Relaxed structures from a DFT study of these cases:
- a 2-atom Rh cluster on hydroxylated monoclinic HfO2(-111), with 2.3 terminal OH and 2.3 bridging OH per nm²
- a single Rh adatom on hydroxylated monoclinic HfO2(-111), with 2.3 terminal OH and 2.3 bridging OH per nm²
- a 3-atom Rh cluster on hydroxylated monoclinic HfO2(-111), with 2.3 terminal OH and 2.3 bridging OH per nm²
- a 4-atom Rh cluster on hydroxylated monoclinic HfO2(-111), with 2.3 terminal OH and 2.3 bridging OH per nm²
- a 5-atom Rh cluster on hydroxylated monoclinic HfO2(-111), with 2.3 terminal OH and 2.3 bridging OH per nm²
- a 6-atom Rh cluster on hydroxylated monoclinic HfO2(-111), with 2.3 terminal OH and 2.3 bridging OH per nm²

They can include metastable forms and reference structures, such as a clean host or a free molecule. Learned potentials proposed many of the starting structures, and made any amorphous part.

A slab (H12Hf36O78Rh4, net moment 2 μB), relaxed in r2SCAN+rVV10 with the first 45 atoms held:
130
Lattice="11.8704 0 0 -4.9449 11.0328 0 0 0 29.8" pbc="T T F"
H 5.752 0.768 2.002
H 0.146 4.445 2.002
H 6.412 8.123 2.002
O 6.536 0.736 2.554
O 0.931 4.414 2.554
O 7.197 8.091 2.554
H 7.313 2.318 2.788
H 1.708 5.995 2.788
H -3.897 9.673 2.788
O 7.826 3.063 3.194
O 2.221 6.74 3.194
O -3.384 10.418 3.194
O 10.59 0.437 3.717
O 4.985 4.115 3.717
O -0.62 7.792 3.717
O 4.18 0.523 3.891
O -1.425 4.201 3.891
O 4.84 7.878 3.891
O 1.743 1.993 4.308
Hf 9.5 2.306 4.263
O 8.008 5.67 4.308
Hf 3.895 5.984 4.263
O 2.403 9.348 4.308
Hf -1.71 9.662 4.263
Hf 6.26 0.164 4.484
O 8.253 0.694 4.527
Hf 3.756 2.563 4.467
Hf 0.655 3.842 4.484
O 2.648 4.372 4.527
Hf -1.849 6.241 4.467
Hf 6.92 7.519 4.484
O -2.957 8.05 4.527
Hf 4.416 9.918 4.467
Hf 0.508 0.409 4.787
Hf 6.773 4.087 4.787
Hf 1.168 7.764 4.787
O 5.818 2.115 5.187
O 0.212 5.793 5.187
O 6.478 9.47 5.187
O -0.556 2.245 5.378
O 5.71 5.923 5.378
O 0.105 9.6 5.378
O 8.502 3.201 5.728
O 2.897 6.879 5.728
O -2.708 10.556 5.728
O 3.696 2.778 6.438
O -1.895 6.457 6.436
O 4.361 10.118 6.424
O 6.607 0.155 6.772
O 1.017 3.842 6.802
O 7.274 7.495 6.792
O 0.209 0.303 6.934
O 6.465 3.98 6.942
O 0.861 7.645 6.949
Hf 5.486 1.98 7.289
Hf -0.109 5.66 7.304
Hf 6.154 9.325 7.287
Hf -0.269 2.285 7.535
Hf 0.394 9.632 7.543
O 4.22 0.408 7.605
O -1.383 4.094 7.589
Hf 5.991 5.955 7.585
O 4.887 7.766 7.618
O 9.629 1.692 7.672
O 4.01 5.357 7.691
O -1.575 9.024 7.703
Hf -2.699 10.842 7.748
Hf 8.507 3.504 7.75
Hf 2.911 7.172 7.764
Hf 8.36 0.136 7.947
Hf 2.754 3.801 8.011
Hf -2.855 7.461 7.987
O 2.44 9.158 8.314
O 1.767 1.79 8.351
O 8.037 5.474 8.352
O 7.226 1.96 8.492
O -3.976 9.3 8.496
O 1.63 5.642 8.565
O 5.223 10.383 8.808
O 4.54 2.981 8.858
O -1.084 6.614 8.874
O -0.271 2.593 9.566
O 5.968 6.165 9.615
O 0.416 9.938 9.572
O 8.803 3.509 9.913
O 3.243 7.269 9.946
O -2.405 10.859 9.91
O 8.039 0.011 10.025
O 2.417 3.66 10.11
O -3.195 7.332 10.09
Hf 1.484 1.689 10.489
Hf 7.696 5.337 10.508
Hf 2.177 9.097 10.47
O 5.6 1.349 10.774
Hf 7.586 1.911 10.809
Hf 4.495 3.158 10.819
Hf -1.174 6.884 10.83
O 0.837 7.512 10.818
O 6.238 8.765 10.757
Hf -3.64 9.267 10.809
Hf 5.213 10.66 10.754
Hf 1.989 5.638 10.862
O 0.269 0.104 10.965
Hf -1.265 3.471 11.045
O 6.509 3.724 11.034
O 0.016 5.108 10.961
Hf -0.63 10.803 11.025
Hf 4.988 7.178 11.158
O 9.667 1.597 11.417
O 4.104 5.161 11.377
O -1.559 8.908 11.408
O 3.254 1.627 11.568
O -2.368 5.314 11.568
O 3.963 9.261 11.582
O 0.385 2.612 12.085
O 6.739 6.362 12.092
O 0.986 9.99 12.174
H 1.02 3.249 12.503
H 7.223 7.087 12.553
H 1.534 10.72 12.586
O 7.326 1.19 12.706
O -3.912 8.739 12.749
O 1.972 4.55 12.82
Rh 1.592 7.793 12.811
Rh 3.377 6.119 13.182
H 8.114 1.15 13.256
H -3.136 8.733 13.315
H 1.282 4.915 13.39
Rh 4.049 8.511 13.519
Rh 2.589 7.484 15.045

A slab (H12Hf36O78Rh4), relaxed in r2SCAN+rVV10 with the first 45 atoms held:
130
Lattice="11.8704 0 0 -4.9449 11.0328 0 0 0 29.8" pbc="T T F"
H 5.752 0.768 2.002
H 0.146 4.445 2.002
H 6.412 8.123 2.002
O 6.536 0.736 2.554
O 0.931 4.414 2.554
O 7.197 8.091 2.554
H 7.313 2.318 2.788
H 1.708 5.995 2.788
H -3.897 9.673 2.788
O 7.826 3.063 3.194
O 2.221 6.74 3.194
O -3.384 10.418 3.194
O 10.59 0.437 3.717
O 4.985 4.115 3.717
O -0.62 7.792 3.717
O 4.18 0.523 3.891
O -1.425 4.201 3.891
O 4.84 7.878 3.891
O 1.743 1.993 4.308
Hf 9.5 2.306 4.263
O 8.008 5.67 4.308
Hf 3.895 5.984 4.263
O 2.403 9.348 4.308
Hf -1.71 9.662 4.263
Hf 6.26 0.164 4.484
O 8.253 0.694 4.527
Hf 3.756 2.563 4.467
Hf 0.655 3.842 4.484
O 2.648 4.372 4.527
Hf -1.849 6.241 4.467
Hf 6.92 7.519 4.484
O -2.957 8.05 4.527
Hf 4.416 9.918 4.467
Hf 0.508 0.409 4.787
Hf 6.773 4.087 4.787
Hf 1.168 7.764 4.787
O 5.818 2.115 5.187
O 0.212 5.793 5.187
O 6.478 9.47 5.187
O -0.556 2.245 5.378
O 5.71 5.923 5.378
O 0.105 9.6 5.378
O 8.502 3.201 5.728
O 2.897 6.879 5.728
O -2.708 10.556 5.728
O 3.72 2.811 6.435
O -1.903 6.48 6.436
O 4.38 10.13 6.427
O 6.626 0.172 6.777
O 1.01 3.841 6.817
O 7.296 7.521 6.805
O 6.468 3.975 6.947
O 0.855 7.659 6.944
O 0.202 0.302 6.957
Hf 5.479 1.984 7.277
Hf -0.141 5.685 7.334
Hf 6.182 9.323 7.289
O 4.203 0.423 7.499
O -1.393 4.077 7.542
Hf 5.996 5.979 7.537
O 4.879 7.768 7.531
Hf 0.388 9.651 7.543
Hf -0.272 2.296 7.599
O 9.62 1.664 7.723
Hf 8.537 3.515 7.737
O 4.039 5.351 7.723
Hf 2.911 7.182 7.742
Hf -2.701 10.871 7.747
O -1.563 9.053 7.762
Hf 8.373 0.08 7.949
Hf 2.751 3.8 7.992
Hf -2.804 7.466 8.053
O 1.774 1.826 8.321
O 8.007 5.485 8.331
O 2.42 9.154 8.312
O 7.226 1.951 8.531
O 1.644 5.643 8.515
O -3.973 9.327 8.543
O 4.544 2.896 8.898
O -1.135 6.552 8.895
O 5.177 10.241 8.864
O 0.492 10.209 9.528
O -0.272 2.592 9.636
O 5.992 6.361 9.579
O 8.861 3.532 9.866
O 3.282 7.236 9.884
O -2.373 10.975 9.893
O 3.082 11.017 10.045
O 2.437 3.706 10.094
O -3.213 7.384 10.15
Hf 7.726 5.397 10.429
Hf 1.484 1.721 10.461
Hf 2.139 9.069 10.462
Hf 7.638 1.97 10.58
O 0.869 7.511 10.558
Hf 1.994 5.696 10.721
O 0.194 0.141 10.795
Hf 4.517 3.254 10.845
Hf -3.594 9.374 10.771
Hf 5.138 10.581 10.809
O 6.535 3.799 10.871
O 0.082 5.059 10.99
Hf -1.074 6.926 11.034
Hf -0.557 10.919 11.046
Hf 5.003 7.179 11.095
O 6.318 8.788 11.074
O 5.765 1.464 11.18
O -1.494 9.053 11.195
Hf -1.279 3.493 11.254
O 9.497 1.522 11.433
O 4.061 5.222 11.41
O 9.456 5.279 11.447
O 3.299 1.715 11.548
O 3.913 9.034 11.541
O 0.471 2.543 12.126
O 6.667 6.279 12.127
O 0.993 9.879 12.092
O 2.113 6.486 12.676
H 7.259 6.791 12.702
H 0.637 9.148 12.668
O -3.361 9.728 12.809
H 0.875 2.934 12.903
H 2.756 6.033 13.233
Rh -1.734 8.365 13.245
O 10.046 3.719 13.278
Rh -1.935 5.879 13.42
H -4.048 9.905 13.454
Rh 0.242 6.914 13.711
H 10.35 3.187 14.015
Rh -1.476 7.231 15.374

A slab (H12Hf36O78Rh4, net moment 2 μB), relaxed in PBEsol with the first 45 atoms held:
130
Lattice="11.8704 0 0 -4.9449 11.0328 0 0 0 29.8" pbc="T T F"
H 5.752 0.768 2.002
H 0.146 4.445 2.002
H 6.412 8.123 2.002
O 6.536 0.736 2.554
O 0.931 4.414 2.554
O 7.197 8.091 2.554
H 7.313 2.318 2.788
H 1.708 5.995 2.788
H -3.897 9.673 2.788
O 7.826 3.063 3.194
O 2.221 6.74 3.194
O -3.384 10.418 3.194
O 10.59 0.437 3.717
O 4.985 4.115 3.717
O -0.62 7.792 3.717
O 4.18 0.523 3.891
O -1.425 4.201 3.891
O 4.84 7.878 3.891
O 1.743 1.993 4.308
Hf 9.5 2.306 4.263
O 8.008 5.67 4.308
Hf 3.895 5.984 4.263
O 2.403 9.348 4.308
Hf -1.71 9.662 4.263
Hf 6.26 0.164 4.484
O 8.253 0.694 4.527
Hf 3.756 2.563 4.467
Hf 0.655 3.842 4.484
O 2.648 4.372 4.527
Hf -1.849 6.241 4.467
Hf 6.92 7.519 4.484
O -2.957 8.05 4.527
Hf 4.416 9.918 4.467
Hf 0.508 0.409 4.787
Hf 6.773 4.087 4.787
Hf 1.168 7.764 4.787
O 5.818 2.115 5.187
O 0.212 5.793 5.187
O 6.478 9.47 5.187
O -0.556 2.245 5.378
O 5.71 5.923 5.378
O 0.105 9.6 5.378
O 8.502 3.201 5.728
O 2.897 6.879 5.728
O -2.708 10.556 5.728
O 3.7 2.768 6.429
O -1.901 6.46 6.436
O 4.363 10.125 6.438
O 6.62 0.151 6.791
O 1.009 3.835 6.785
O 7.273 7.515 6.811
O 0.21 0.298 6.938
O 6.473 3.984 6.947
O 0.86 7.653 6.936
Hf 5.501 1.973 7.279
Hf -0.116 5.655 7.287
Hf 6.144 9.333 7.304
Hf -0.267 2.283 7.54
Hf 0.395 9.638 7.536
O 4.222 0.41 7.6
O -1.385 4.093 7.59
Hf 5.988 5.971 7.612
O 4.879 7.767 7.597
O 9.633 1.684 7.696
Hf 8.506 3.501 7.745
O 4.015 5.36 7.694
O -1.59 9.036 7.687
Hf -2.701 10.85 7.742
Hf 2.907 7.184 7.755
Hf 8.377 0.113 8.004
Hf 2.759 3.8 7.975
Hf -2.853 7.473 7.992
O 1.764 1.795 8.342
O 8.038 5.483 8.35
O 2.4 9.155 8.356
O 7.239 1.957 8.502
O 1.623 5.635 8.514
O -3.976 9.311 8.541
O 4.541 2.978 8.818
O -1.064 6.66 8.861
O 5.224 10.328 8.872
O -0.269 2.585 9.569
O 5.978 6.222 9.643
O 0.349 9.88 9.579
O 8.814 3.533 9.904
O 3.204 7.219 9.887
O -2.397 10.896 9.906
O 8.037 0.016 10.071
O 2.423 3.645 10.07
O -3.187 7.349 10.104
Hf 1.491 1.717 10.483
Hf 7.699 5.346 10.487
Hf 2.05 9.011 10.513
O 5.615 1.368 10.743
Hf 7.608 1.931 10.77
Hf 4.507 3.174 10.773
O 0.019 5.106 10.819
Hf 2.04 5.632 10.75
Hf -1.154 6.872 10.821
Hf -3.58 9.309 10.766
O 0.277 0.137 10.944
Hf 5.201 10.686 10.861
Hf -1.251 3.511 11.03
O 6.518 3.73 10.99
O 6.282 8.754 10.951
Hf -0.609 10.839 11.039
O 0.84 7.463 11.088
O 4.091 5.127 11.325
Hf 4.897 7.1 11.29
O 9.671 1.639 11.432
O -1.579 8.934 11.409
O 3.909 9.118 11.4
O 3.269 1.657 11.572
O -2.35 5.337 11.564
O 0.431 2.736 12.096
O 6.726 6.235 12.124
O 1.036 10.128 12.125
H 0.928 3.489 12.513
H 1.563 10.952 12.46
O 7.346 1.202 12.701
H 7.156 6.885 12.716
O 1.815 5.134 12.818
O -3.804 9.031 12.847
Rh 2.348 7.226 12.877
Rh 6.027 9.18 13.148
H 8.177 1.159 13.211
H 2.682 4.842 13.161
Rh 3.49 9.457 13.263
H -3.096 9.1 13.504
Rh 4.481 7.409 14.012

A slab (H12Hf36O78Rh4, net moment 2 μB), relaxed in rev-vdW-DF2 with the first 45 atoms held:
130
Lattice="11.8704 0 0 -4.9449 11.0328 0 0 0 29.8" pbc="T T F"
H 5.752 0.768 2.002
H 0.146 4.445 2.002
H 6.412 8.123 2.002
O 6.536 0.736 2.554
O 0.931 4.414 2.554
O 7.197 8.091 2.554
H 7.313 2.318 2.788
H 1.708 5.995 2.788
H -3.897 9.673 2.788
O 7.826 3.063 3.194
O 2.221 6.74 3.194
O -3.384 10.418 3.194
O 10.59 0.437 3.717
O 4.985 4.115 3.717
O -0.62 7.792 3.717
O 4.18 0.523 3.891
O -1.425 4.201 3.891
O 4.84 7.878 3.891
O 1.743 1.993 4.308
Hf 9.5 2.306 4.263
O 8.008 5.67 4.308
Hf 3.895 5.984 4.263
O 2.403 9.348 4.308
Hf -1.71 9.662 4.263
Hf 6.26 0.164 4.484
O 8.253 0.694 4.527
Hf 3.756 2.563 4.467
Hf 0.655 3.842 4.484
O 2.648 4.372 4.527
Hf -1.849 6.241 4.467
Hf 6.92 7.519 4.484
O -2.957 8.05 4.527
Hf 4.416 9.918 4.467
Hf 0.508 0.409 4.787
Hf 6.773 4.087 4.787
Hf 1.168 7.764 4.787
O 5.818 2.115 5.187
O 0.212 5.793 5.187
O 6.478 9.47 5.187
O -0.556 2.245 5.378
O 5.71 5.923 5.378
O 0.105 9.6 5.378
O 8.502 3.201 5.728
O 2.897 6.879 5.728
O -2.708 10.556 5.728
O 3.693 2.766 6.444
O -1.905 6.454 6.451
O 4.358 10.122 6.453
O 6.623 0.147 6.805
O 1.014 3.836 6.803
O 7.276 7.511 6.825
O 0.205 0.292 6.958
O 6.469 3.98 6.965
O 0.858 7.648 6.956
Hf 5.5 1.975 7.3
Hf -0.113 5.658 7.31
Hf 6.143 9.334 7.325
O 4.22 0.408 7.627
Hf -0.268 2.28 7.568
O -1.385 4.091 7.617
Hf 5.989 5.966 7.642
O 4.878 7.764 7.624
Hf 0.391 9.633 7.561
O 9.632 1.672 7.711
O 4.015 5.353 7.712
O -1.594 9.026 7.697
Hf 8.504 3.493 7.764
Hf 2.908 7.175 7.775
Hf -2.704 10.843 7.761
Hf 8.372 0.102 8.034
Hf 2.756 3.789 8.011
Hf -2.856 7.459 8.021
O 1.766 1.79 8.373
O 8.039 5.474 8.38
O 2.406 9.149 8.383
O 7.234 1.95 8.536
O 1.623 5.633 8.56
O -3.984 9.302 8.579
O 4.546 2.976 8.86
O -1.061 6.652 8.902
O 5.22 10.312 8.92
O -0.277 2.571 9.611
O 0.344 9.861 9.616
O 5.978 6.217 9.688
O 8.818 3.522 9.941
O 3.218 7.229 9.941
O -2.394 10.883 9.94
O 2.419 3.634 10.122
O 3.082 11.031 10.121
O -3.194 7.334 10.151
Hf 1.487 1.702 10.534
Hf 7.7 5.337 10.537
Hf 2.063 9.003 10.545
O 5.609 1.347 10.775
Hf 7.601 1.918 10.835
Hf 4.504 3.162 10.828
Hf 2.042 5.624 10.823
Hf -3.593 9.293 10.822
O 0.021 5.086 10.875
Hf -1.15 6.861 10.874
Hf 5.189 10.664 10.923
O 0.268 0.122 10.987
O 6.515 3.72 11.046
O 6.268 8.736 11.019
Hf -1.257 3.493 11.093
O 0.843 7.456 11.121
Hf -0.618 10.82 11.093
O 4.096 5.118 11.382
Hf 4.899 7.098 11.365
O 9.665 1.618 11.495
O -1.575 8.914 11.465
O 3.876 9.129 11.543
O 3.261 1.64 11.648
O -2.355 5.321 11.641
O 0.419 2.695 12.169
O 6.736 6.22 12.196
O 1.032 10.097 12.19
H 1.535 10.906 12.544
H 0.918 3.426 12.611
O 7.323 1.249 12.789
H 7.192 6.83 12.806
O 1.813 5.079 12.897
O -3.767 9.074 12.917
Rh 2.352 7.186 13.003
H 8.122 1.256 13.343
H 2.655 4.757 13.269
Rh 6.051 9.226 13.293
Rh 3.491 9.439 13.439
H -3.02 9.109 13.534
Rh 4.532 7.365 14.095

A slab (H12Hf36O78Rh4, net moment 2 μB), relaxed in PBEsol with the first 45 atoms held:
130
Lattice="11.8704 0 0 -4.9449 11.0328 0 0 0 29.8" pbc="T T F"
H 5.752 0.768 2.002
H 0.146 4.445 2.002
H 6.412 8.123 2.002
O 6.536 0.736 2.554
O 0.931 4.414 2.554
O 7.197 8.091 2.554
H 7.313 2.318 2.788
H 1.708 5.995 2.788
H -3.897 9.673 2.788
O 7.826 3.063 3.194
O 2.221 6.74 3.194
O -3.384 10.418 3.194
O 10.59 0.437 3.717
O 4.985 4.115 3.717
O -0.62 7.792 3.717
O 4.18 0.523 3.891
O -1.425 4.201 3.891
O 4.84 7.878 3.891
O 1.743 1.993 4.308
Hf 9.5 2.306 4.263
O 8.008 5.67 4.308
Hf 3.895 5.984 4.263
O 2.403 9.348 4.308
Hf -1.71 9.662 4.263
Hf 6.26 0.164 4.484
O 8.253 0.694 4.527
Hf 3.756 2.563 4.467
Hf 0.655 3.842 4.484
O 2.648 4.372 4.527
Hf -1.849 6.241 4.467
Hf 6.92 7.519 4.484
O -2.957 8.05 4.527
Hf 4.416 9.918 4.467
Hf 0.508 0.409 4.787
Hf 6.773 4.087 4.787
Hf 1.168 7.764 4.787
O 5.818 2.115 5.187
O 0.212 5.793 5.187
O 6.478 9.47 5.187
O -0.556 2.245 5.378
O 5.71 5.923 5.378
O 0.105 9.6 5.378
O 8.502 3.201 5.728
O 2.897 6.879 5.728
O -2.708 10.556 5.728
O 3.697 2.784 6.438
O -1.893 6.461 6.434
O 4.364 10.122 6.423
O 6.606 0.16 6.771
O 1.018 3.845 6.804
O 7.274 7.497 6.793
O 0.213 0.304 6.932
O 6.469 3.98 6.941
O 0.862 7.646 6.945
Hf 5.484 1.978 7.282
Hf -0.111 5.658 7.298
Hf 6.153 9.322 7.282
Hf -0.264 2.289 7.534
Hf 0.397 9.637 7.538
O 4.216 0.41 7.595
O -1.386 4.094 7.583
Hf 5.994 5.958 7.586
O 4.884 7.765 7.609
O 9.631 1.696 7.677
O 4.012 5.36 7.696
O -1.575 9.029 7.709
Hf -2.703 10.843 7.749
Hf 8.503 3.505 7.752
Hf 2.906 7.173 7.764
Hf 8.363 0.141 7.946
Hf 2.755 3.808 8.016
Hf -2.853 7.465 7.988
O 2.435 9.162 8.307
O 1.763 1.793 8.355
O 8.033 5.475 8.354
O 7.225 1.957 8.498
O -3.978 9.3 8.5
O 1.63 5.644 8.562
O 5.225 10.381 8.805
O 4.539 2.974 8.856
O -1.085 6.615 8.867
O -0.274 2.602 9.564
O 5.959 6.16 9.616
O 0.419 9.96 9.565
O 8.799 3.508 9.915
O 3.245 7.276 9.944
O -2.409 10.862 9.912
O 8.048 0.011 10.019
O 2.423 3.668 10.112
O -3.195 7.335 10.083
Hf 1.481 1.695 10.491
Hf 7.688 5.338 10.511
Hf 2.177 9.107 10.464
O 5.601 1.353 10.783
Hf 7.588 1.913 10.801
Hf 4.493 3.154 10.815
Hf -1.183 6.885 10.823
O 0.83 7.525 10.805
O 6.229 8.778 10.768
Hf -3.641 9.272 10.797
Hf 5.212 10.661 10.753
Hf 1.983 5.656 10.858
O 0.268 0.108 10.978
Hf -1.262 3.475 11.046
O 6.509 3.722 11.041
O 0.012 5.12 10.955
Hf -0.628 10.8 11.027
Hf 4.988 7.172 11.169
O 9.662 1.602 11.427
O 4.104 5.16 11.401
O -1.568 8.913 11.411
O 3.257 1.628 11.56
O -2.369 5.318 11.559
O 3.952 9.282 11.607
O 0.397 2.636 12.075
O 6.75 6.385 12.081
O 0.994 9.985 12.165
H 1.038 3.308 12.489
H 7.25 7.161 12.504
H 1.568 10.759 12.55
O 7.322 1.105 12.677
O 7.968 8.654 12.723
O 1.94 4.561 12.822
Rh 1.586 7.801 12.776
H 8.131 1.034 13.21
Rh 3.352 6.117 13.161
H -3.097 8.621 13.264
H 1.264 4.992 13.384
Rh 4.023 8.491 13.496
Rh 2.552 7.474 15.014

A slab (H12Hf36O78Rh4, net moment 2 μB), relaxed in rev-vdW-DF2 with the first 45 atoms held:
130
Lattice="11.8704 0 0 -4.9449 11.0328 0 0 0 29.8" pbc="T T F"
H 5.752 0.768 2.002
H 0.146 4.445 2.002
H 6.412 8.123 2.002
O 6.536 0.736 2.554
O 0.931 4.414 2.554
O 7.197 8.091 2.554
H 7.313 2.318 2.788
H 1.708 5.995 2.788
H -3.897 9.673 2.788
O 7.826 3.063 3.194
O 2.221 6.74 3.194
O -3.384 10.418 3.194
O 10.59 0.437 3.717
O 4.985 4.115 3.717
O -0.62 7.792 3.717
O 4.18 0.523 3.891
O -1.425 4.201 3.891
O 4.84 7.878 3.891
O 1.743 1.993 4.308
Hf 9.5 2.306 4.263
O 8.008 5.67 4.308
Hf 3.895 5.984 4.263
O 2.403 9.348 4.308
Hf -1.71 9.662 4.263
Hf 6.26 0.164 4.484
O 8.253 0.694 4.527
Hf 3.756 2.563 4.467
Hf 0.655 3.842 4.484
O 2.648 4.372 4.527
Hf -1.849 6.241 4.467
Hf 6.92 7.519 4.484
O -2.957 8.05 4.527
Hf 4.416 9.918 4.467
Hf 0.508 0.409 4.787
Hf 6.773 4.087 4.787
Hf 1.168 7.764 4.787
O 5.818 2.115 5.187
O 0.212 5.793 5.187
O 6.478 9.47 5.187
O -0.556 2.245 5.378
O 5.71 5.923 5.378
O 0.105 9.6 5.378
O 8.502 3.201 5.728
O 2.897 6.879 5.728
O -2.708 10.556 5.728
O 4.357 10.118 6.438
O 3.691 2.778 6.453
O -1.899 6.457 6.451
O 6.61 0.155 6.787
O 1.021 3.842 6.819
O 7.277 7.493 6.808
O 0.208 0.299 6.95
O 6.465 3.977 6.959
O 0.861 7.641 6.966
Hf 5.485 1.979 7.304
Hf -0.11 5.659 7.321
Hf 6.154 9.324 7.303
O 4.216 0.406 7.626
Hf -0.266 2.284 7.56
O -1.386 4.091 7.612
Hf 5.993 5.954 7.614
O 4.883 7.764 7.643
Hf 0.397 9.632 7.567
O 9.628 1.686 7.688
O 4.009 5.351 7.708
O -1.576 9.018 7.72
Hf 8.5 3.496 7.77
Hf 2.905 7.164 7.784
Hf -2.705 10.835 7.767
Hf 8.359 0.129 7.981
Hf 2.752 3.795 8.047
Hf -2.856 7.455 8.021
O 2.438 9.154 8.346
O 1.765 1.786 8.386
O 8.035 5.47 8.387
O 7.221 1.952 8.529
O -3.982 9.293 8.533
O 1.625 5.635 8.603
O 5.226 10.377 8.847
O 4.543 2.973 8.896
O -1.08 6.609 8.914
O -0.279 2.584 9.606
O 0.407 9.927 9.611
O 5.958 6.152 9.658
O -2.405 10.851 9.949
O 8.804 3.5 9.953
O 3.244 7.261 9.988
O 8.04 0.002 10.074
O -3.199 7.322 10.138
O 2.418 3.654 10.162
Hf 1.482 1.679 10.537
Hf 2.176 9.088 10.516
Hf 7.693 5.326 10.558
O 5.601 1.335 10.824
O 6.233 8.755 10.809
Hf 5.209 10.646 10.807
Hf 7.587 1.903 10.872
Hf 4.493 3.144 10.87
Hf 1.99 5.636 10.928
Hf -1.179 6.871 10.884
O 0.833 7.509 10.884
Hf -3.642 9.259 10.871
O 0.266 0.097 11.029
O 0.015 5.097 11.011
Hf -1.266 3.458 11.107
O 6.507 3.715 11.099
Hf -0.633 10.787 11.085
Hf 4.983 7.165 11.225
O 9.662 1.586 11.491
O 4.103 5.148 11.457
O -1.565 8.898 11.479
O 3.251 1.613 11.636
O -2.373 5.301 11.639
O 3.954 9.25 11.663
O 0.389 2.6 12.149
O 6.742 6.353 12.156
O 0.99 9.978 12.241
H 1.03 3.244 12.579
H 7.234 7.09 12.62
H 1.542 10.725 12.655
O 7.313 1.177 12.78
O 7.948 8.721 12.821
O 1.954 4.545 12.904
Rh 1.595 7.786 12.883
H 8.104 1.135 13.342
Rh 3.383 6.104 13.265
H -3.141 8.717 13.396
H 1.258 4.931 13.473
Rh 4.066 8.503 13.607
Rh 2.584 7.472 15.137

A slab (H12Hf36O78Rh5, net moment 5 μB), relaxed in r2SCAN+rVV10 with the first 45 atoms held:
131
Lattice="11.8704 0 0 -4.9449 11.0328 0 0 0 29.8" pbc="T T F"
H 5.752 0.768 2.002
H 0.146 4.445 2.002
H 6.412 8.123 2.002
O 6.536 0.736 2.554
O 0.931 4.414 2.554
O 7.197 8.091 2.554
H 7.313 2.318 2.788
H 1.708 5.995 2.788
H -3.897 9.673 2.788
O 7.826 3.063 3.194
O 2.221 6.74 3.194
O -3.384 10.418 3.194
O 10.59 0.437 3.717
O 4.985 4.115 3.717
O -0.62 7.792 3.717
O 4.18 0.523 3.891
O -1.425 4.201 3.891
O 4.84 7.878 3.891
O 1.743 1.993 4.308
Hf 9.5 2.306 4.263
O 8.008 5.67 4.308
Hf 3.895 5.984 4.263
O 2.403 9.348 4.308
Hf -1.71 9.662 4.263
Hf 6.26 0.164 4.484
O 8.253 0.694 4.527
Hf 3.756 2.563 4.467
Hf 0.655 3.842 4.484
O 2.648 4.372 4.527
Hf -1.849 6.241 4.467
Hf 6.92 7.519 4.484
O -2.957 8.05 4.527
Hf 4.416 9.918 4.467
Hf 0.508 0.409 4.787
Hf 6.773 4.087 4.787
Hf 1.168 7.764 4.787
O 5.818 2.115 5.187
O 0.212 5.793 5.187
O 6.478 9.47 5.187
O -0.556 2.245 5.378
O 5.71 5.923 5.378
O 0.105 9.6 5.378
O 8.502 3.201 5.728
O 2.897 6.879 5.728
O -2.708 10.556 5.728
O 3.713 2.781 6.434
O -1.9 6.468 6.429
O 4.364 10.16 6.435
O 6.633 0.157 6.805
O 1.012 3.835 6.783
O 7.276 7.523 6.787
O 6.473 3.97 6.949
O 0.869 7.66 6.941
O 0.191 0.303 6.95
Hf 5.498 1.968 7.29
Hf -0.117 5.665 7.285
Hf 6.144 9.341 7.317
Hf 5.999 5.966 7.53
O 4.871 7.753 7.532
O 4.229 0.413 7.571
Hf -0.261 2.284 7.56
O -1.393 4.098 7.572
Hf 0.392 9.647 7.557
Hf 8.515 3.509 7.739
O 4.031 5.341 7.711
Hf 2.914 7.172 7.745
O -1.572 9.054 7.695
O 9.634 1.68 7.753
Hf -2.706 10.864 7.761
Hf 8.383 0.089 8.028
Hf 2.752 3.78 7.983
Hf -2.857 7.513 7.988
O 1.775 1.81 8.33
O 8.041 5.502 8.317
O 2.416 9.15 8.361
O 1.632 5.627 8.51
O -3.967 9.329 8.517
O 7.233 1.949 8.556
O -1.066 6.684 8.829
O 4.528 2.91 8.872
O 5.1 10.191 8.877
O 6.014 6.305 9.549
O -0.212 2.701 9.567
O 0.418 9.973 9.609
O 8.806 3.61 9.885
O 3.24 7.21 9.891
O -2.314 10.947 9.895
O 2.443 3.667 10.098
O -3.174 7.403 10.084
O 3.093 11.009 10.199
O 0.161 0.155 10.512
Hf 1.458 1.711 10.518
Hf 7.754 5.429 10.455
Hf 2.142 9.029 10.495
Hf 7.607 2.018 10.737
O 0.011 5.136 10.741
Hf 4.513 3.247 10.813
O 6.476 3.841 10.805
Hf 2.005 5.632 10.763
Hf -1.109 6.941 10.778
O 6.294 8.747 10.86
Hf -3.605 9.4 10.886
Hf 5.195 10.59 10.902
O 5.666 1.434 11.022
Hf -1.273 3.598 10.994
O 0.921 7.466 10.951
Hf 5.031 7.124 11.066
Hf -0.604 10.82 11.11
O 9.707 1.656 11.221
O 4.065 5.249 11.418
O -1.494 8.924 11.379
O -2.336 5.412 11.55
O 3.305 1.727 11.673
O 3.832 8.813 11.719
O 6.673 6.282 12.105
O 0.323 2.873 12.18
O 1.082 9.963 12.153
H 0.89 3.654 12.524
H 7.259 6.953 12.545
O 1.692 4.998 12.702
H 1.628 10.493 12.745
O 7.851 2.42 12.793
O -3.655 8.281 12.788
Rh 2.061 0.614 12.921
H 2.48 4.916 13.245
H -2.766 8.244 13.164
Rh 9.372 0.986 13.319
H 7.205 2.822 13.379
Rh 4.837 9.625 13.396
Rh 7.189 9.924 13.552
Rh -0.148 1.242 13.662
